According to HSE06 with spin–orbit coupling, p-type transport in Ta2NbO7F (Cmmm) has a Seebeck coefficient at 600 K and a carrier concentration of 1e+18 cm⁻³ of 750 μV K⁻¹, a Seebeck coefficient at 600 K and a carrier concentration of 1e+19 cm⁻³ of 552 μV K⁻¹, a Seebeck coefficient at 600 K and a carrier concentration of 1e+20 cm⁻³ of 354 μV K⁻¹ and a Seebeck coefficient at 600 K and a carrier concentration of 1e+21 cm⁻³ of 163 μV K⁻¹.
At the r²SCAN with spin–orbit coupling level, p-type transport in Y3Pd2Si3 (Cmcm) (remark: The undoped crystal's own electrons and holes change the coefficient by 10 μV/K or more up to 10²¹ per cm³ at 300 K, up to 10²¹ at 600 K and up to 10²¹ at 900 K, and the second set's often at heavier doping and lower temperature too. Those values hang on the overlap, and on giving electrons and holes the same relaxation time. HSE06 gives these bands no gap) shows a Seebeck coefficient at 600 K and a carrier concentration of 1e+18 cm⁻³ of 9 μV K⁻¹, a Seebeck coefficient at 600 K and a carrier concentration of 1e+19 cm⁻³ of 9 μV K⁻¹, a Seebeck coefficient at 600 K and a carrier concentration of 1e+20 cm⁻³ of 9 μV K⁻¹ and a Seebeck coefficient at 600 K and a carrier concentration of 1e+21 cm⁻³ of 10 μV K⁻¹.
According to r²SCAN with spin–orbit coupling, p-type transport in Sr3Y(BO3)3 (R-3) (remark: The holes are so heavy that they may hop rather than move in bands, which the calculation assumes) has a Seebeck coefficient at 600 K and a carrier concentration of 1e+18 cm⁻³ of 817 μV K⁻¹, a Seebeck coefficient at 600 K and a carrier concentration of 1e+19 cm⁻³ of 619 μV K⁻¹, a Seebeck coefficient at 600 K and a carrier concentration of 1e+20 cm⁻³ of 420 μV K⁻¹ and a Seebeck coefficient at 600 K and a carrier concentration of 1e+21 cm⁻³ of 219 μV K⁻¹.
According to r²SCAN with spin–orbit coupling, electrons in KYO2 (R-3m) has a Seebeck coefficient at 600 K and a carrier concentration of 1e+18 cm⁻³ of -640 μV K⁻¹, a Seebeck coefficient at 600 K and a carrier concentration of 1e+19 cm⁻³ of -442 μV K⁻¹, a Seebeck coefficient at 600 K and a carrier concentration of 1e+20 cm⁻³ of -249 μV K⁻¹ and a Seebeck coefficient at 600 K and a carrier concentration of 1e+21 cm⁻³ of -90 μV K⁻¹.
At the r²SCAN with spin–orbit coupling level, p-type transport in SnS2 (Fd-3m) shows a Seebeck coefficient at 600 K and a carrier concentration of 1e+18 cm⁻³ of 827 μV K⁻¹, a Seebeck coefficient at 600 K and a carrier concentration of 1e+19 cm⁻³ of 628 μV K⁻¹, a Seebeck coefficient at 600 K and a carrier concentration of 1e+20 cm⁻³ of 430 μV K⁻¹ and a Seebeck coefficient at 600 K and a carrier concentration of 1e+21 cm⁻³ of 233 μV K⁻¹.
At the r²SCAN with spin–orbit coupling level, conduction electrons in SrSn(PO4)2 (C2/c) shows a Seebeck coefficient at 600 K and a carrier concentration of 1e+18 cm⁻³ of -533 μV K⁻¹, a Seebeck coefficient at 600 K and a carrier concentration of 1e+19 cm⁻³ of -337 μV K⁻¹, a Seebeck coefficient at 600 K and a carrier concentration of 1e+20 cm⁻³ of -156 μV K⁻¹ and a Seebeck coefficient at 600 K and a carrier concentration of 1e+21 cm⁻³ of -46 μV K⁻¹.
At the HSE06 with spin–orbit coupling level, electrons in NbSeCl3 (P2/c) shows a Seebeck coefficient at 600 K and a carrier concentration of 1e+18 cm⁻³ of -677 μV K⁻¹, a Seebeck coefficient at 600 K and a carrier concentration of 1e+19 cm⁻³ of -479 μV K⁻¹, a Seebeck coefficient at 600 K and a carrier concentration of 1e+20 cm⁻³ of -283 μV K⁻¹ and a Seebeck coefficient at 600 K and a carrier concentration of 1e+21 cm⁻³ of -98 μV K⁻¹.
According to HSE06 with spin–orbit coupling, electrons in Ga(SO4)F (C2/c) has a Seebeck coefficient at 600 K and a carrier concentration of 1e+18 cm⁻³ of -496 μV K⁻¹, a Seebeck coefficient at 600 K and a carrier concentration of 1e+19 cm⁻³ of -300 μV K⁻¹ and a Seebeck coefficient at 600 K and a carrier concentration of 1e+20 cm⁻³ of -126 μV K⁻¹.
According to r²SCAN with spin–orbit coupling, conduction electrons in LiY3Si2O8F2 (C2/c) has a Seebeck coefficient at 600 K and a carrier concentration of 1e+18 cm⁻³ of -597 μV K⁻¹, a Seebeck coefficient at 600 K and a carrier concentration of 1e+19 cm⁻³ of -400 μV K⁻¹, a Seebeck coefficient at 600 K and a carrier concentration of 1e+20 cm⁻³ of -215 μV K⁻¹ and a Seebeck coefficient at 600 K and a carrier concentration of 1e+21 cm⁻³ of -87 μV K⁻¹.
According to r²SCAN with spin–orbit coupling, holes in Ba6Hf5S16 (I4/mmm) (remark: The undoped crystal's own electrons and holes change the coefficient by 10 μV/K or more up to 10¹⁹ per cm³ at 900 K, and the second set's often at heavier doping and lower temperature too. Those values, of which some even have their sign reversed, hang on the gap, and on giving electrons and holes the same relaxation time. r2SCAN usually makes a gap too narrow. HSE06 gives these bands a gap of 1.32 eV) has a Seebeck coefficient at 600 K and a carrier concentration of 1e+18 cm⁻³ of 704 μV K⁻¹, a Seebeck coefficient at 600 K and a carrier concentration of 1e+19 cm⁻³ of 512 μV K⁻¹, a Seebeck coefficient at 600 K and a carrier concentration of 1e+20 cm⁻³ of 314 μV K⁻¹ and a Seebeck coefficient at 600 K and a carrier concentration of 1e+21 cm⁻³ of 119 μV K⁻¹.
At the r²SCAN with spin–orbit coupling level, conduction electrons in AgCd2AlS4 (I-42m) shows a Seebeck coefficient at 600 K and a carrier concentration of 1e+18 cm⁻³ of -384 μV K⁻¹, a Seebeck coefficient at 600 K and a carrier concentration of 1e+19 cm⁻³ of -196 μV K⁻¹ and a Seebeck coefficient at 600 K and a carrier concentration of 1e+20 cm⁻³ of -64 μV K⁻¹.
At the HSE06 with spin–orbit coupling level, conduction electrons in α-Na2UO4 (remark: The electrons are so heavy that they may hop rather than move in bands, which the calculation assumes) shows a Seebeck coefficient at 600 K and a carrier concentration of 1e+18 cm⁻³ of -856 μV K⁻¹, a Seebeck coefficient at 600 K and a carrier concentration of 1e+19 cm⁻³ of -657 μV K⁻¹, a Seebeck coefficient at 600 K and a carrier concentration of 1e+20 cm⁻³ of -458 μV K⁻¹ and a Seebeck coefficient at 600 K and a carrier concentration of 1e+21 cm⁻³ of -257 μV K⁻¹.
According to r²SCAN with spin–orbit coupling, p-type transport in InAlO3 (Pnma) has a Seebeck coefficient at 600 K and a carrier concentration of 1e+18 cm⁻³ of 832 μV K⁻¹, a Seebeck coefficient at 600 K and a carrier concentration of 1e+19 cm⁻³ of 634 μV K⁻¹, a Seebeck coefficient at 600 K and a carrier concentration of 1e+20 cm⁻³ of 436 μV K⁻¹ and a Seebeck coefficient at 600 K and a carrier concentration of 1e+21 cm⁻³ of 244 μV K⁻¹.
According to r²SCAN with spin–orbit coupling, holes in KSbB2O6 (Cc) (remark: The holes are so heavy that they may hop rather than move in bands, which the calculation assumes) has a Seebeck coefficient at 600 K and a carrier concentration of 1e+18 cm⁻³ of 768 μV K⁻¹, a Seebeck coefficient at 600 K and a carrier concentration of 1e+19 cm⁻³ of 569 μV K⁻¹, a Seebeck coefficient at 600 K and a carrier concentration of 1e+20 cm⁻³ of 371 μV K⁻¹ and a Seebeck coefficient at 600 K and a carrier concentration of 1e+21 cm⁻³ of 172 μV K⁻¹.
At the HSE06 with spin–orbit coupling level, conduction electrons in r-BS shows a Seebeck coefficient at 600 K and a carrier concentration of 1e+18 cm⁻³ of -721 μV K⁻¹, a Seebeck coefficient at 600 K and a carrier concentration of 1e+19 cm⁻³ of -523 μV K⁻¹, a Seebeck coefficient at 600 K and a carrier concentration of 1e+20 cm⁻³ of -326 μV K⁻¹ and a Seebeck coefficient at 600 K and a carrier concentration of 1e+21 cm⁻³ of -138 μV K⁻¹.
At the r²SCAN with spin–orbit coupling level, p-type transport in Mg2Rh5BeB2 (P4/mbm) (remark: The undoped crystal's own electrons and holes change the coefficient by 10 μV/K or more up to 10²¹ per cm³ at 300 K, up to 10²¹ at 600 K and up to 10²¹ at 900 K, and the second set's often at heavier doping and lower temperature too. Those values hang on the overlap, and on giving electrons and holes the same relaxation time. r2SCAN can close a real gap) shows a Seebeck coefficient at 600 K and a carrier concentration of 1e+18 cm⁻³ of 4 μV K⁻¹, a Seebeck coefficient at 600 K and a carrier concentration of 1e+19 cm⁻³ of 4 μV K⁻¹, a Seebeck coefficient at 600 K and a carrier concentration of 1e+20 cm⁻³ of 4 μV K⁻¹ and a Seebeck coefficient at 600 K and a carrier concentration of 1e+21 cm⁻³ of 3 μV K⁻¹.
At the r²SCAN with spin–orbit coupling level, p-type transport in C6H3CsN2O6 (P-1) (remark: The holes are so heavy that they may hop rather than move in bands, which the calculation assumes) shows a Seebeck coefficient at 600 K and a carrier concentration of 1e+18 cm⁻³ of 728 μV K⁻¹, a Seebeck coefficient at 600 K and a carrier concentration of 1e+19 cm⁻³ of 529 μV K⁻¹, a Seebeck coefficient at 600 K and a carrier concentration of 1e+20 cm⁻³ of 330 μV K⁻¹ and a Seebeck coefficient at 600 K and a carrier concentration of 1e+21 cm⁻³ of 126 μV K⁻¹.
At the HSE06 level, electrons in Dy2O2(CN2) (P-3m1) shows a Seebeck coefficient at 600 K and a carrier concentration of 1e+18 cm⁻³ of -552 μV K⁻¹, a Seebeck coefficient at 600 K and a carrier concentration of 1e+19 cm⁻³ of -355 μV K⁻¹, a Seebeck coefficient at 600 K and a carrier concentration of 1e+20 cm⁻³ of -173 μV K⁻¹ and a Seebeck coefficient at 600 K and a carrier concentration of 1e+21 cm⁻³ of -71 μV K⁻¹.
At the r²SCAN with spin–orbit coupling level, p-type transport in ordered MgSe0.2S0.8 (I4/mmm) shows a Seebeck coefficient at 600 K and a carrier concentration of 1e+18 cm⁻³ of 705 μV K⁻¹, a Seebeck coefficient at 600 K and a carrier concentration of 1e+19 cm⁻³ of 507 μV K⁻¹, a Seebeck coefficient at 600 K and a carrier concentration of 1e+20 cm⁻³ of 313 μV K⁻¹ and a Seebeck coefficient at 600 K and a carrier concentration of 1e+21 cm⁻³ of 147 μV K⁻¹.
According to HSE06 with spin–orbit coupling, p-type transport in BaAg2Se2 (P-3m1) has a Seebeck coefficient at 600 K and a carrier concentration of 1e+18 cm⁻³ of 584 μV K⁻¹, a Seebeck coefficient at 600 K and a carrier concentration of 1e+19 cm⁻³ of 390 μV K⁻¹, a Seebeck coefficient at 600 K and a carrier concentration of 1e+20 cm⁻³ of 219 μV K⁻¹ and a Seebeck coefficient at 600 K and a carrier concentration of 1e+21 cm⁻³ of 102 μV K⁻¹.
At the r²SCAN with spin–orbit coupling level, electrons in LiBa4CuO4(CO3)2 (I-42m) shows a Seebeck coefficient at 600 K and a carrier concentration of 1e+18 cm⁻³ of -686 μV K⁻¹, a Seebeck coefficient at 600 K and a carrier concentration of 1e+19 cm⁻³ of -487 μV K⁻¹, a Seebeck coefficient at 600 K and a carrier concentration of 1e+20 cm⁻³ of -289 μV K⁻¹ and a Seebeck coefficient at 600 K and a carrier concentration of 1e+21 cm⁻³ of -96 μV K⁻¹.
At the HSE06 with spin–orbit coupling level, holes in La2ZnSnS5 (Cmc21) shows a Seebeck coefficient at 600 K and a carrier concentration of 1e+18 cm⁻³ of 635 μV K⁻¹, a Seebeck coefficient at 600 K and a carrier concentration of 1e+19 cm⁻³ of 438 μV K⁻¹, a Seebeck coefficient at 600 K and a carrier concentration of 1e+20 cm⁻³ of 248 μV K⁻¹ and a Seebeck coefficient at 600 K and a carrier concentration of 1e+21 cm⁻³ of 96 μV K⁻¹.
At the HSE06 with spin–orbit coupling level, conduction electrons in MgPtAu2O4 (P2/m) shows a Seebeck coefficient at 600 K and a carrier concentration of 1e+18 cm⁻³ of -623 μV K⁻¹, a Seebeck coefficient at 600 K and a carrier concentration of 1e+19 cm⁻³ of -430 μV K⁻¹, a Seebeck coefficient at 600 K and a carrier concentration of 1e+20 cm⁻³ of -241 μV K⁻¹ and a Seebeck coefficient at 600 K and a carrier concentration of 1e+21 cm⁻³ of -94 μV K⁻¹.
According to r²SCAN with spin–orbit coupling, p-type transport in Ba5BiSbO2 (P4/mmm) (remark: The undoped crystal's own electrons and holes change the coefficient by 10 μV/K or more up to 10¹⁸ per cm³ at 600 K and up to 10¹⁹ at 900 K, and the second set's often at heavier doping and lower temperature too. Those values, of which some even have their sign reversed, hang on the gap, and on giving electrons and holes the same relaxation time. r2SCAN usually makes a gap too narrow. HSE06 gives these bands a gap of 0.52 eV) has a Seebeck coefficient at 600 K and a carrier concentration of 1e+18 cm⁻³ of 261 μV K⁻¹, a Seebeck coefficient at 600 K and a carrier concentration of 1e+19 cm⁻³ of 266 μV K⁻¹, a Seebeck coefficient at 600 K and a carrier concentration of 1e+20 cm⁻³ of 131 μV K⁻¹ and a Seebeck coefficient at 600 K and a carrier concentration of 1e+21 cm⁻³ of 57 μV K⁻¹.